We ran HISS on an N vacancy in the near-interface region of Si3N4 on polar-face Al0.25Ga0.75N (Al0.25Ga0.75N side of interface 2, the N-face (000-1) of Al0.25Ga0.75N facing Si3N4, 5.9 Å in, 2 Al and 2 Ga neighbours) (remark: one site in one model; shallow levels aren't counted) and found that its equilibrium charge state with EF = E_VBM of Al0.25Ga0.75N is 1 e and its stable charge state at the CBM of Al0.25Ga0.75N is -1 e.